amorphous InZnO_x (In/Zn = 1/2), O atom (bonded to 2 In and 2 Zn; to 2 In and 3 Zn without the defect; 3.41 Å from the defect) at an O vacancy holding two H (charge 0; as two H on metals; the missing O was bonded to 2 In and 2 Zn; nearest metals In at 2.1 Å, Zn at 2.2 Å, Zn at 2.4 Å, In at 2.8 Å and Zn at 3.0 Å)
functional: r2SCAN
remark: not checked against measurements; a learned potential made the glass; includes a lasting rearrangement of the glass; with the core hole its sign may differ
initial-state oxygen 1s core-electron binding energy minus its mean value in the film without defects: -0.23 eV
initial-state ΔBE(O 1s) vs. the same atom without the defect: 0.12 eV

amorphous oxide with a metal composition of In:Ga:Zn = 10:1:1, O atom (bonded to 4 In; 2.90 Å from the defect) at an O vacancy (charge 0; the missing O was bonded to 3 In and 1 Ga; nearest metals Ga at 1.7 Å, In at 1.9 Å, In at 2.4 Å, In at 2.9 Å and In at 3.5 Å)
functional: r2SCAN
remark: not checked against measurements; a learned potential made the glass; with the core hole its sign may differ
initial-state oxygen 1s core-electron binding energy minus its mean value in the film without defects: 0.30 eV
initial-state ΔBE(O 1s) vs. the same atom without the defect: 0.05 eV

amorphous Ga-Zn oxide (Ga:Zn = 5:1), O atom (bonded to 3 Ga; 3.27 Å from the defect) at an O vacancy holding one H (charge +1; as H on metal; the missing O was bonded to 3 Ga; nearest metals Ga at 1.6 Å, Ga at 1.9 Å, Ga at 3.0 Å, Ga at 3.2 Å and Ga at 3.6 Å)
functional: r2SCAN
remark: not checked against measurements; a learned potential made the glass; includes a lasting rearrangement of the glass; without the cell's charged background, about 0.2 eV higher per unit of positive charge; with the core hole its sign may differ
initial-state oxygen 1s core-electron binding energy minus its mean value in the film without defects: 0.51 eV
initial-state ΔBE(O 1s) vs. the same atom without the defect: 0.15 eV

amorphous oxide with a metal composition of In:Ga:Zn = 1:1:2, O atom (bonded to 1 In and 3 Zn; 2.93 Å from the defect) at an O vacancy (charge +2; the missing O was bonded to 4 Zn; nearest metals Zn at 1.9 Å, Zn at 2.2 Å, Zn at 2.4 Å, Zn at 2.7 Å and Zn at 2.9 Å)
functional: r2SCAN
remark: not checked against measurements; a learned potential made the glass; without the cell's charged background, about 0.2 eV higher per unit of positive charge; with the core hole its sign may differ
initial-state oxygen 1s core-electron binding energy minus its mean value in the film without defects: -0.14 eV
initial-state ΔBE(O 1s) vs. the same atom without the defect: -0.13 eV

amorphous oxide with a metal composition of In:Ga:Zn = 1:1:4, O atom (bonded to 4 Zn; 2.88 Å from the defect) at an O vacancy holding one H (charge +1; as H on metal; the missing O was bonded to 2 Ga and 2 Zn; nearest metals Ga at 1.8 Å, Ga at 1.9 Å, Zn at 2.5 Å, Zn at 2.7 Å and Zn at 3.3 Å)
functional: r2SCAN
remark: not checked against measurements; a learned potential made the glass; includes a lasting rearrangement of the glass; without the cell's charged background, about 0.2 eV higher per unit of positive charge; with the core hole its sign may differ
initial-state oxygen 1s core-electron binding energy minus its mean value in the film without defects: 0.09 eV
initial-state ΔBE(O 1s) vs. the same atom without the defect: 0.09 eV

amorphous oxide with a metal composition of In:Ga:Zn = 1:4:1, O atom (bonded to 3 Ga; 3.07 Å from the defect) at an O vacancy (charge +2; the missing O was bonded to 1 In and 2 Ga; nearest metals Ga at 2.1 Å, In at 2.1 Å, Ga at 2.6 Å, Ga at 3.0 Å and In at 3.5 Å)
functional: r2SCAN
remark: not checked against measurements; a learned potential made the glass; without the cell's charged background, about 0.2 eV higher per unit of positive charge; with the core hole its sign may differ
initial-state oxygen 1s core-electron binding energy minus its mean value in the film without defects: 0.80 eV
initial-state ΔBE(O 1s) vs. the same atom without the defect: 0.40 eV

In$_{2}$O$_{3}$ in the amorphous phase, O atom (bonded to 4 In; 1.82 Å from the defect) at an O vacancy holding two H (charge +2; as one H on metal and a hydroxyl; the missing O was bonded to 3 In; nearest metals In at 2.2 Å, In at 2.3 Å, In at 2.4 Å, In at 3.2 Å and In at 3.2 Å)
functional: r2SCAN
remark: not checked against measurements; a learned potential made the glass; without the cell's charged background, about 0.2 eV higher per unit of positive charge; with the core hole its sign may differ
initial-state oxygen 1s core-electron binding energy minus its mean value in the film without defects: 0.46 eV
initial-state ΔBE(O 1s) vs. the same atom without the defect: 0.29 eV

amorphous GaZnO_x (Ga/Zn = 2/1), O atom (bonded to 1 Ga and 2 Zn; 3.13 Å from the defect) at an O vacancy (charge 0; the missing O was bonded to 2 Ga and 1 Zn; nearest metals Ga at 1.5 Å, Ga at 1.6 Å, Zn at 1.6 Å, Zn at 3.7 Å and Ga at 3.8 Å)
functional: r2SCAN
remark: not checked against measurements; a learned potential made the glass; with the core hole its sign may differ
initial-state oxygen 1s core-electron binding energy minus its mean value in the film without defects: -0.34 eV
initial-state ΔBE(O 1s) vs. the same atom without the defect: 0.04 eV

amorphous InGaO_x (In/Ga = 1/2), O atom (bonded to 2 In and 1 Ga; 3.89 Å from the defect) at an O vacancy (charge 0; the missing O was bonded to 3 Ga; nearest metals Ga at 1.5 Å, In at 2.2 Å, Ga at 2.8 Å, Ga at 2.9 Å and Ga at 3.4 Å)
functional: r2SCAN
remark: not checked against measurements; a learned potential made the glass; with the core hole its sign may differ
initial-state oxygen 1s core-electron binding energy minus its mean value in the film without defects: -0.45 eV
initial-state ΔBE(O 1s) vs. the same atom without the defect: -0.28 eV

amorphous GaZnO_x (Ga/Zn = 1/5), O atom (bonded to 2 Ga and 2 Zn; 2.78 Å from the defect) at an O vacancy holding two H (charge +2; as one H on metal and a hydroxyl; the missing O was bonded to 4 Zn; nearest metals Zn at 1.9 Å, Zn at 2.0 Å, Zn at 2.4 Å, Zn at 2.7 Å and Zn at 3.5 Å)
functional: r2SCAN
remark: not checked against measurements; a learned potential made the glass; without the cell's charged background, about 0.2 eV higher per unit of positive charge; with the core hole its sign may differ
initial-state oxygen 1s core-electron binding energy minus its mean value in the film without defects: 0.35 eV
initial-state ΔBE(O 1s) vs. the same atom without the defect: 0.18 eV

amorphous InGaO_x (In/Ga = 1/1), O atom (of a hydroxyl; neighbours Ga at 1.91 Å (which has 5 O), Ga at 1.99 Å (5 O); H at 0.989 Å; 0.99 Å from the defect) at interstitial H (charge -1; as a hydroxyl; nearest metals In at 2.4 Å, Ga at 2.4 Å, Ga at 2.5 Å, Ga at 2.8 Å and Ga at 3.1 Å)
functional: r2SCAN
remark: not checked against measurements; a learned potential made the glass; it may ionize in a larger cell; metals trap two of the electrons, and in HSE06 such forms are almost never as stable as charge +1; without the cell's charged background, about 0.2 eV higher per unit of positive charge; with the core hole its sign may differ
initial-state oxygen 1s core-electron binding energy minus its mean value in the film without defects: 0.80 eV
initial-state ΔBE(O 1s) vs. the same atom without the defect: 0.65 eV

amorphous oxide with a metal composition of In:Ga:Zn = 4:1:1, O atom (bonded to 2 In and 1 Zn; 2.99 Å from the defect) at an O vacancy with one H 4.0 Å away (charge -1; as H on metal; the missing O was bonded to 4 In; the metals nearest to the vacant site are In at 1.7 Å, In at 1.9 Å, In at 2.0 Å, Zn at 3.7 Å and Ga at 3.8 Å)
functional: r2SCAN
remark: not checked against measurements; a learned potential made the glass; metals trap two of the electrons, and in HSE06 such forms are almost never as stable as charge +1; without the cell's charged background, about 0.2 eV higher per unit of positive charge; with the core hole its sign may differ
initial-state oxygen 1s core-electron binding energy minus its mean value in the film without defects: -0.16 eV
initial-state ΔBE(O 1s) vs. the same atom without the defect: 0.19 eV